Relaxed structures from a DFT study of a vacancy of O next to interstitial H in TiO2 (I41/amd)

They can include metastable forms, forms that only their symmetry keeps from distorting, and reference structures, such as a clean host or a free molecule. Many lattices were held, and may come from another functional. Learned potentials proposed many of the starting structures, and made any amorphous part.

A supercell with the defect (1 H, 47 O and 24 Ti atoms, charge +1), relaxed in r2SCAN:
72
Lattice="0 0 -9.5809 7.5551 -7.5551 0 -9.4438 -1.8888 4.7904" pbc="T T T"
Ti -0.001 -0.943 -8.388
Ti 3.778 -4.719 -8.303
O 1.878 -4.727 -7.979
O -1.894 -0.93 -7.984
O -0.009 -4.71 -6.391
O 3.777 -4.715 -6.406
O -3.779 -0.927 -6.413
O -0.002 -0.938 -6.399
Ti 1.887 -8.445 -5.999
Ti -1.899 -4.733 -5.977
Ti 1.854 -4.699 -5.994
Ti -1.884 -0.956 -5.987
O -1.871 -6.613 -5.574
O 1.878 -6.602 -5.576
O 5.657 -6.611 -5.58
O -5.672 -2.823 -5.597
O -1.924 -2.835 -5.583
O 1.881 -2.831 -5.58
O -5.668 -4.782 -4.072
O -1.868 -8.504 -4.003
O 1.909 -8.508 -4
O -1.861 -4.725 -3.999
O 1.886 -4.721 -4.01
O -1.894 -0.946 -4.004
Ti -1.872 -6.614 -3.595
Ti 1.894 -6.587 -3.585
Ti 5.666 -6.608 -3.591
Ti -5.67 -2.811 -3.586
Ti -1.888 -2.833 -3.594
Ti 1.883 -2.831 -3.593
O -3.764 -6.62 -3.19
O 0.016 -6.631 -3.169
O 3.78 -6.611 -3.189
O -7.549 -2.86 -3.191
O -3.782 -2.883 -3.192
O 0.004 -2.822 -3.18
O -1.881 -6.609 -1.601
O 1.91 -6.525 -1.591
O 5.655 -6.542 -1.597
O 1.897 -2.893 -1.594
O -5.666 -2.833 -1.622
O -1.896 -2.826 -1.61
Ti 3.786 -6.713 -1.203
Ti -3.738 -6.638 -1.202
Ti 0.015 -6.605 -1.187
Ti -3.773 -2.894 -1.208
Ti -7.557 -2.826 -1.198
Ti -0.004 -2.837 -1.195
O 0.017 -8.496 -0.792
O -3.787 -4.729 -0.786
O -0.035 -4.719 -0.782
H 3.777 -4.719 -0.796
O -3.786 -0.953 -0.806
O -0.008 -0.944 -0.796
O 3.781 -6.552 0.717
O -3.756 -6.613 0.782
O -0.012 -6.61 0.793
O -7.533 -2.834 0.787
O -3.785 -2.827 0.788
O -0.003 -2.831 0.788
Ti -0.005 -8.496 1.197
Ti -3.785 -4.74 1.209
Ti -0.019 -4.716 1.196
Ti -3.775 -0.961 1.204
O -1.891 -8.524 1.611
O 1.895 -8.465 1.601
O -5.668 -4.736 1.604
O -1.902 -4.711 1.619
O 0.005 -8.496 3.181
O -3.799 -4.791 3.198
Ti -1.883 -8.501 3.594
Ti -5.675 -4.622 3.586

A supercell with the defect (1 H, 47 O and 24 Ti atoms, charge +1), relaxed in HSE06:
72
Lattice="0 0 -9.5809 7.5551 -7.5551 0 -9.4438 -1.8888 4.7904" pbc="T T T"
Ti 0 -0.943 -8.39
Ti 3.777 -4.719 -8.31
O 1.877 -4.723 -7.969
O -1.894 -0.929 -7.975
O -0.008 -4.714 -6.4
O 3.777 -4.715 -6.424
O -3.779 -0.932 -6.422
O -0.001 -0.938 -6.41
Ti 1.884 -8.437 -6.003
Ti -1.898 -4.732 -5.979
Ti 1.853 -4.696 -5.997
Ti -1.882 -0.956 -5.988
O -1.878 -6.612 -5.566
O 1.881 -6.603 -5.568
O 5.659 -6.609 -5.572
O -5.673 -2.819 -5.587
O -1.916 -2.834 -5.575
O 1.881 -2.833 -5.572
O -5.667 -4.783 -4.085
O -1.868 -8.503 -4.014
O 1.902 -8.507 -4.009
O -1.867 -4.724 -4.011
O 1.89 -4.721 -4.018
O -1.89 -0.946 -4.016
Ti -1.873 -6.613 -3.598
Ti 1.895 -6.583 -3.583
Ti 5.664 -6.608 -3.591
Ti -5.671 -2.8 -3.581
Ti -1.885 -2.833 -3.597
Ti 1.885 -2.831 -3.593
O -3.764 -6.621 -3.18
O 0.015 -6.622 -3.162
O 3.779 -6.618 -3.182
O -7.549 -2.857 -3.183
O -3.782 -2.875 -3.182
O 0.005 -2.826 -3.171
O -1.882 -6.609 -1.611
O 5.654 -6.557 -1.607
O 1.909 -6.542 -1.603
O 1.898 -2.88 -1.606
O -5.666 -2.835 -1.632
O -1.895 -2.832 -1.621
Ti 3.786 -6.731 -1.203
Ti -3.738 -6.641 -1.205
Ti 0.014 -6.605 -1.19
Ti -3.77 -2.902 -1.211
Ti -7.559 -2.826 -1.198
Ti -0.003 -2.837 -1.195
O 0.014 -8.497 -0.784
O -3.785 -4.729 -0.778
O -0.024 -4.72 -0.774
H 3.775 -4.719 -0.803
O -3.784 -0.958 -0.796
O -0.006 -0.944 -0.787
O 3.779 -6.551 0.703
O -3.765 -6.613 0.773
O -0.01 -6.611 0.781
O -7.54 -2.834 0.776
O -3.781 -2.828 0.78
O -0.007 -2.831 0.777
Ti -0.008 -8.496 1.195
Ti -3.785 -4.744 1.211
Ti -0.018 -4.717 1.193
Ti -3.774 -0.973 1.209
O -1.892 -8.518 1.619
O 1.895 -8.468 1.611
O -5.668 -4.727 1.611
O -1.901 -4.717 1.627
O 0.004 -8.492 3.17
O -3.798 -4.778 3.186
Ti -1.885 -8.501 3.594
Ti -5.675 -4.605 3.586

A supercell with the defect (1 H, 47 O and 24 Ti atoms, charge +1), relaxed in PBEsol:
72
Lattice="0 0 -9.5809 7.5551 -7.5551 0 -9.4438 -1.8888 4.7904" pbc="T T T"
Ti -0.001 -0.942 -8.388
Ti 3.777 -4.719 -8.304
O 1.879 -4.729 -7.978
O -1.894 -0.932 -7.984
O -0.01 -4.708 -6.392
O 3.777 -4.712 -6.405
O -3.779 -0.923 -6.414
O -0.002 -0.935 -6.4
Ti 1.888 -8.443 -6
Ti -1.898 -4.735 -5.977
Ti 1.857 -4.698 -5.994
Ti -1.883 -0.958 -5.987
O -1.877 -6.612 -5.573
O 1.874 -6.601 -5.575
O 5.653 -6.611 -5.579
O -5.676 -2.819 -5.595
O -1.928 -2.835 -5.582
O 1.878 -2.83 -5.58
O -5.666 -4.782 -4.075
O -1.864 -8.504 -4.004
O 1.912 -8.507 -4.001
O -1.857 -4.726 -4
O 1.89 -4.721 -4.011
O -1.889 -0.946 -4.005
Ti -1.873 -6.613 -3.594
Ti 1.892 -6.587 -3.584
Ti 5.666 -6.607 -3.591
Ti -5.67 -2.811 -3.586
Ti -1.89 -2.832 -3.594
Ti 1.881 -2.83 -3.592
O -3.765 -6.624 -3.19
O 0.016 -6.633 -3.168
O 3.78 -6.613 -3.189
O -7.548 -2.863 -3.19
O -3.782 -2.886 -3.191
O 0.005 -2.825 -3.179
O -1.882 -6.604 -1.602
O 1.909 -6.523 -1.592
O 5.655 -6.539 -1.598
O 1.896 -2.89 -1.595
O -5.666 -2.828 -1.623
O -1.897 -2.825 -1.611
Ti 3.787 -6.718 -1.207
Ti -3.738 -6.641 -1.201
Ti 0.016 -6.605 -1.187
Ti -3.773 -2.897 -1.207
Ti -7.556 -2.826 -1.198
Ti -0.004 -2.838 -1.194
O 0.011 -8.495 -0.791
O -3.793 -4.73 -0.785
O -0.037 -4.719 -0.781
H 3.778 -4.719 -0.792
O -3.787 -0.956 -0.804
O -0.013 -0.944 -0.794
O 3.781 -6.553 0.714
O -3.751 -6.614 0.781
O -0.007 -6.61 0.793
O -7.528 -2.834 0.786
O -3.783 -2.829 0.787
O 0.002 -2.831 0.787
Ti -0.006 -8.496 1.197
Ti -3.785 -4.737 1.21
Ti -0.019 -4.716 1.198
Ti -3.775 -0.958 1.203
O -1.89 -8.528 1.612
O 1.896 -8.468 1.601
O -5.668 -4.741 1.606
O -1.902 -4.713 1.62
O 0.004 -8.492 3.181
O -3.799 -4.788 3.198
Ti -1.883 -8.502 3.595
Ti -5.675 -4.617 3.584

A supercell with the defect (1 H, 47 O and 24 Ti atoms, charge +1), relaxed in RPBE:
72
Lattice="0 0 -9.5809 7.5551 -7.5551 0 -9.4438 -1.8888 4.7904" pbc="T T T"
Ti -0.002 -0.942 -8.385
Ti 3.777 -4.718 -8.3
O 1.876 -4.737 -7.993
O -1.894 -0.935 -7.994
O -0.011 -4.699 -6.381
O 3.777 -4.713 -6.393
O -3.78 -0.924 -6.406
O -0.002 -0.936 -6.384
Ti 1.89 -8.452 -5.999
Ti -1.902 -4.735 -5.974
Ti 1.855 -4.702 -5.997
Ti -1.886 -0.957 -5.986
O -1.848 -6.613 -5.582
O 1.872 -6.604 -5.585
O 5.649 -6.611 -5.59
O -5.671 -2.834 -5.612
O -1.941 -2.836 -5.591
O 1.885 -2.83 -5.591
O -5.674 -4.783 -4.059
O -1.872 -8.505 -3.992
O 1.923 -8.511 -3.992
O -1.844 -4.726 -3.984
O 1.877 -4.722 -4.004
O -1.902 -0.945 -3.992
Ti -1.868 -6.615 -3.593
Ti 1.895 -6.587 -3.586
Ti 5.666 -6.605 -3.591
Ti -5.67 -2.816 -3.59
Ti -1.892 -2.831 -3.591
Ti 1.882 -2.832 -3.592
O 0.022 -6.651 -3.172
O -3.761 -6.615 -3.204
O 3.78 -6.601 -3.196
O -7.548 -2.859 -3.201
O -3.782 -2.9 -3.202
O 0.006 -2.809 -3.189
O -1.879 -6.612 -1.592
O 1.913 -6.482 -1.574
O 5.655 -6.504 -1.584
O 1.898 -2.928 -1.58
O -5.665 -2.828 -1.615
O -1.899 -2.815 -1.599
Ti 3.787 -6.69 -1.198
Ti -3.735 -6.637 -1.204
Ti 0.021 -6.604 -1.183
Ti -3.775 -2.889 -1.205
Ti -7.553 -2.827 -1.198
Ti -0.003 -2.838 -1.193
O 0.027 -8.494 -0.8
O -3.791 -4.728 -0.794
O -0.061 -4.718 -0.789
H 3.775 -4.719 -0.776
O -3.788 -0.941 -0.821
O -0.012 -0.945 -0.806
O 3.788 -6.551 0.73
O -3.741 -6.613 0.788
O -0.024 -6.61 0.809
O -7.517 -2.836 0.799
O -3.797 -2.825 0.798
O 0.008 -2.83 0.799
Ti -0.004 -8.497 1.2
Ti -3.788 -4.739 1.209
Ti -0.023 -4.714 1.199
Ti -3.776 -0.954 1.199
O -1.892 -8.542 1.603
O 1.896 -8.452 1.59
O -5.668 -4.752 1.599
O -1.907 -4.694 1.615
O 0.006 -8.505 3.193
O -3.802 -4.83 3.216
Ti -1.883 -8.502 3.595
Ti -5.675 -4.646 3.591
